Calculations on YRh2GaBC (space group Fmm2) with r²SCAN (remark: doubtful: the cell and its end members may not have kept one structure) yield an energy of mixing ΔE_mix (reference states: YRh2B2C and YRh2Ga2C, both in space group I4/mmm) of -2.939 meV per atom.